Formula & Symmetry & Case & Functional & Remark & Result \\
\hline
amorphous In-Ga oxide (In:Ga = 2:1) & - & O atom (bonded to 2 In and 1 Ga at 1.88 to 2.13 Å), defect-free, quenched sample 8 & LAK on r²SCAN geometries & such values missed their lab check; a learned potential made the glass & quadrupole coupling C_Q of ¹⁷O -3.22 MHz \\
a CuInP2S6-type monolayer of CuInP2Se6 & - & at +4% biaxial strain, uniform polarization reversal at fixed lattice, starting with the dipole pointing up, s is the path length over all atoms & r²SCAN+rVV10 & not checked against measurements & energy relative to the start at s = 0.39 Å 39.5 meV per 10-atom cell; energy relative to the start at s = 0.76 Å 111.4 meV per 10-atom cell; energy relative to the start at s = 1.28 Å 136.5 meV per 10-atom cell; energy relative to the start at s = 1.63 Å 133.3 meV per 10-atom cell; energy relative to the start at s = 2.07 Å 128.1 meV per 10-atom cell; energy relative to the start at s = 2.48 Å 120.6 meV per 10-atom cell \\
isolated slab with 8 metal-atom layers built from bulk P42/nmc Hf$_{0.5}$Zr$_{0.5}$O$_2$ in the (100) orientation & - & orientation referred to a 3.6 Å × 3.6 Å × 5.2 Å cell, cation planes alternately Hf and Zr, 3 surface O per 37 Å² on each face replaced with 2 F apiece & r²SCAN+rVV10 & not checked against measurements; the bare film is only metastable; it may have no barrier to the lower form; only metastable & energy change from the bare film (per O replaced by 2 F, taking up HF and giving off H2O, negative if favorable) -2.089 eV; change in ionisation energy from the bare film (from the bulk band edge, mean of both faces) 2.72 eV \\
parallel bilayer of Sb2Te3 in AbCaB CaBcA stacking & - & stacking notation starts at the bottom, capitals mark anions & r²SCAN+rVV10 & not checked against measurements & computed band gap 0.60 eV \\
elementary step AlH(CH$_3$)$_2$* → Al(CH$_3$)$_2$* + H* on the Al-terminated (110) surface of Al$_3$Ta at a preadsorbed Al coverage of 17.2 nm⁻² & - & supercell area of 1.4 nm² & harmonic transition-state theory on RPBE//rev-vdW-DF2 & - & log10 of the forward rate constant in s⁻¹ (200 °C) 7.4; log10 of the forward rate constant in s⁻¹ (300 °C) 8.3; log10 of the forward rate constant in s⁻¹ (400 °C) 8.9; log10 of the backward rate constant in s⁻¹ (300 °C, per site at unit coverages) 9.7; log10 of the reaction probability per collision from the gas (300 °C) -4.2 \\
VSi$_2$ & #180 & random distribution of silicon vacancies, starting from ferromagnetic order, with defects on 18% of silicon positions, or 12.2 out of 100 sites in the crystal & r²SCAN on PBEsol geometries & the lattice partly rebuilt itself on relaxing; a cell changed shape, which a film might not allow; this functional tends to overestimate metals' moments & density of states at the Fermi level 0.52 states/(eV atom) \\
4H-SiC & #186 & C–P complex ($\mathrm{C_{Si}}$–$\mathrm{P_{Si}}$), 4H structure, charge state -1, at the silicon site coordinated by 4 carbon atoms at 1.88 to 1.89 Å & r2SCAN meta-GGA & - & Bader charge of C (one atom 3.6 Å from the defect's centre) -2.51 e; Bader charge of Si (mean over 2 atoms 3.7 Å from the defect's centre) 2.73 e; Bader charge of C (one atom 4.2 Å from the defect's centre) -2.77 e; Bader charge of Si (one atom 4.2 Å from the defect's centre) 2.73 e; Bader charge of C (one atom 4.7 Å from the defect's centre) -2.77 e \\
zinc-blende SiGe & - & Si-site Ag, an ordered alloy, charge +1, spin 1, about Cs symmetry, nucleus: Si with 4 Ge at 2.40 Å, 5.97 Å from the atom with the most spin, mean of 4 alike & PBEsol on HSE06 geometries & - & net spin on the atom (in its Voronoi cell) 0.018 electrons \\
bare Mo(110) slab & - & W atom (bonded to 4 N, and to Mo of the surface) of intact adsorbed W(NtBu)2(NMe2)2, areal coverage of 0.65 per square nanometer & PBEsol ΔSCF on r²SCAN+rVV10 geometries & not checked against measurements; partly dissociated, with a bond stretched by over 18%; at best metastable, as a reacted form is lower; less sure for a transition metal in a compound & core-level W 4f7/2 binding-energy shift (relative to W bonded to 4 N in gaseous W(NtBu)2(NMe2)2, after adding the adsorbate-free surface's work function) -1.28 eV \\
O$_3$ on ruthenium(0001) with a chd precoverage of 1.9 per nm² & - & 1.59 nm² cell, chd: 1,3-cyclohexadiene & r²SCAN+rVV10//rev-vdW-DF2 & the same calculation in rev-vdW-DF2 missed its lab check on clean surfaces; includes a transfer of charge that depends on the cell, and is probably overstated; an adsorbed state may be short-lived; only a state on top of the layer, and a chemisorbed one may have been missed; it may split as it lands & adsorption energy (negative if bound) -1.38 eV \\
amorphous Ga-Zn oxide (Ga:Zn = 1:1) & - & O atom (bonded to 2 Ga and 1 Zn; 3.39 Å from the defect) at an O vacancy (charge +2; the missing O was bonded to 2 Ga and 1 Zn; nearest metals Zn at 2.5 Å, Ga at 2.9 Å, Ga at 2.9 Å, Zn at 2.9 Å and Ga at 3.1 Å) & r2SCAN meta-GGA & such values missed their lab check; a learned potential made the glass; includes a lasting rearrangement of the glass & quadrupole coupling C_Q of ¹⁷O 5.82 MHz; field-gradient asymmetry η 0.26 \\
Zn replacing Al near the interface of an amorphous Al$_2$O$_3$ layer on amorphous InGa$_3$Zn$_2$O$_8$ & - & 0.7 Å into the amorphous Al2O3 from interface 1, at a site bonded to 6 O, Fermi level at the VBM of amorphous InGa3Zn2O8, against hcp Zn and fcc Al & r2SCAN meta-GGA & one site in one model; not checked against measurements & formation energy (charge -1) 6.13 eV \\
amorphous Al2O3 between W(110) electrodes with 6.2 more O per nm² & - & O atom (bonded to 3 Al at 1.75 to 1.80 Å; 2.4 Å from the defect's centre; 3.4 Å into the amorphous Al2O3 from the electrode's outer plane) at F on O's site (1.8 Å into the amorphous Al2O3 from the electrode's outer plane) in a stack & PBEsol ΔSCF on r²SCAN geometries & atoms' shifts narrowly missed their lab check; one small model of the interface; the stack has a lower, rebuilt form; includes a wider rearrangement of the stack; atoms move off their sites & core-level O 1s binding-energy shift (relative to the same atom without the defect) -0.41 eV; initial-state part of the O 1s shift (relative to the same atom without the defect) -0.51 eV; final-state (screening) part of the O 1s shift (relative to the same atom without the defect) 0.10 eV \\
bare Co(0001) & - & C atom (bonded to 2 H, C and I) of intact adsorbed EtI, coverage 1.19 per nm² & r²SCAN on r²SCAN+rVV10 geometries & at best metastable, as a reacted form is lower & Bader charge of C (ground state) -0.19 e; Bader charge of C (with the core hole, counting its charge) -1.12 e; adsorbate's gain of Bader electrons with the core hole (which overstates the charge transfer) 0.94 \\
bare tetragonal W2N(001), of the β-Mo2N type & - & ordered monolayer of the carboxylic acid C5H10O2 (R-COOH → RCOO* + ½ H2, R = butyl), 3.64 molecules per nm², 2 per cell & rev-vdW-DF2 & not checked against measurements & work function of the uncoated surface 4.23 eV \\
GaAs & #216 & H in an interstitial site at the Ga core of the sessile vacancy-type Frank partial, 1/3⟨111⟩ partial dislocation, line along ⟨110⟩, fault in the (111) plane, core configuration of lowest energy found, periodic images of the defect 16.0 Å apart along the line & HSE06 on r²SCAN geometries & the same calculation in r2SCAN missed its lab check in Si; includes the potential of a charged line, which depends on the cell & binding energy to the dislocation (positive if they attract, Fermi level 0.1 eV above the valence band) 1.32 eV; binding energy to the dislocation (positive if they attract, Fermi level 1.22 eV above the valence band) 1.58 eV \\
Si2N2O & Cmc21 & Cr migration by the interstitial mechanism, path: the lowest for long-range travel along one line, charge +2 & GGA-PBEsol & a rival form or path lies close; the supercell may bias an open shell's anisotropy; not checked against measurements & lowest principal value of the saddle's elastic dipole less the ground state's orientation average (positive if it expands the crystal) -2.7 eV; middle principal value of the saddle's elastic dipole less the ground state's orientation average (positive if it expands the crystal) 0.9 eV; highest principal value of the saddle's elastic dipole less the ground state's orientation average (positive if it expands the crystal) 1.4 eV \\
the reaction SiHCl3* → SiCl3* + H* on Ru/Si-terminated CsCl-type RuSi(110) precovered with 16.5 Ru per nm² & - & 0.97 nm² cell & rev-vdW-DF2 & this method missed its lab check on clean surfaces' barriers; the program warned about an electronic state; an adsorbed state may be short-lived; it may split as it lands; the saddle is mainly another motion than the bond's breaking & activation barrier from the adsorbed reactant 0.12 eV \\
C & Fd-3m & Sn on C's site next to a vacancy of C, net spin 1 μB at charge +1 and 2 μB at charge 0 & HISS & this method missed its lab check & transition level above valence band (+1/0) 0.69 eV; transition level below conduction band (+1/0) 5.33 eV \\
nonpolar o-phase (Pbcn) HfO$_2$ (111) film with 8 layers of metal ions and vacuum on both sides & - & indices defined for lattice constants 4.9, 5.7, 5.2 Å, nothing adsorbed & PBEsol on r²SCAN+rVV10 geometries & not checked against measurements; it may have no barrier to the lower form; only metastable & surface energy (mean of both faces) 1.37 J/m2; energy relative to the bulk monoclinic (P21/c) phase 390.5 meV per cation; magnitude of the difference between its faces' vacuum levels 0.00 eV \\
free monolayer of h-BN & - & one impact of a neutral 5 eV O atom, incident along the normal, aimed at a point 0.1 Å from the highest B atom, on a line that passes 0.10 Å from B at the top and 1.38 Å from N at the top, slab at 0 K, at the moment of the greatest force on the projectile & r²SCAN molecular dynamics & the total energy wasn't well conserved; one trajectory, not a mean & kinetic energy of the projectile 1.20 eV \\
a Si dangling bond (backed by three O) with added O near the interface of SiO2 on Si0.5Ge0.5(001) strained to Si & - & 3.2 Å into the amorphous SiO2 from interface 2 & r2SCAN meta-GGA & one site in one model; shallow levels aren't counted; a lower structure may be missing; the passivant also bonds to other atoms & stable charge across the gap of Si0.5Ge0.5 -1 e \\
nonpolar o-phase (Pbcn) ZrO$_2$ (110) film with 6 layers of metal ions and vacuum on both sides & - & indices based on a 5.0 × 5.6 × 5.2 Å unit cell, bare surfaces, symmetry preserved & r²SCAN+rVV10 & not checked against measurements; the Pbcn crystal isn't quite a minimum; keeps its phase only while its symmetry is held; the k-mesh can miss a band edge & electron affinity (from the bulk band edge, mean of both faces) 1.49 eV \\
α-cristobalite SiO2(101) with 4.9 single silanols per nm² & - & band of the antisymmetric C-H stretch of CH3 bonded to N (the lower in wavenumber of 2 such; 7 modes per cell) at the reacting site after the step O-H* + Mo(NMe2)4 → O-Mo(NMe2)3* + HNMe2, 1.6 nm² cell & GGA-PBEsol & such values missed their lab check in r2SCAN+rVV10; the product may have lower forms & harmonic wavenumber (intensity-weighted mean) 2951 cm-1 \\